## orthorhombic gadolinium palladium boride (GdPd7B2) (C222, #21)
r²SCAN results
remark: the magnetic order is undecided
net spin moment: 0.00 μ_B/atom

## orthorhombic lead lutetium gold selenide (PbLuAuSe3) (Cmc2_1, #36)
rev-vdW-DF2 results
net spin moment: 0.00 μ_B/atom

## hexagonal rubidium nickel oxide (RbNiO3) (P6_3/mmc, #194)
r²SCAN+U results
net spin moment: 0.20 μ_B/atom

## rhombohedral hafnium iron silicide (HfFe4Si3) (R-3m, #166)
PBE results
net spin moment: 0.00 μ_B/atom

## hexagonal scandium iron arsenide (Sc2Fe3As) (P6_3/mmc, #194)
r²SCAN results
remark: the magnetic order is undecided
net spin moment: 0.00 μ_B/atom

## Li2BO2 (C2/m)
HSE06 results
net spin moment: 0.00 μ_B/atom

## orthorhombic lanthanum lutetium sulfide (LaLuS3) (Pnma, #62)
r²SCAN results
net spin moment: 0.00 μ_B/atom

## hexagonal HoO(OH) (P6_3mc, #186)
r²SCAN+rVV10 results
remark: 4f moments left out
net spin moment: 0.00 μ_B/atom

## rhombohedral Ba9Ni intermetallic (R3m, #160)
r²SCAN results
net spin moment: 0.01 μ_B/atom

## TiSi5O12 (P1)
r²SCAN results
net spin moment: 0.00 μ_B/atom

## hexagonal hafnium tantalum nitride (HfTaN2) (P6_3/mmc, #194)
r²SCAN results
net spin moment: 0.00 μ_B/atom

## YO(OH) (Pm)
r²SCAN+rVV10 results
net spin moment: 0.00 μ_B/atom

## rhombohedral sodium copper arsenide (NaCu4As2) (R-3m, #166)
r²SCAN results
net spin moment: 0.00 μ_B/atom

## orthorhombic NaGeB6P (Amm2, #38)
r²SCAN results
net spin moment: 0.00 μ_B/atom

## cubic lithium copper zinc silicide (LiCuZnSi) (F-43m, #216)
r²SCAN results
net spin moment: 0.00 μ_B/atom

## tetragonal TiNF (I4_1md, #109)
HSE06 results
net spin moment: 0.00 μ_B/atom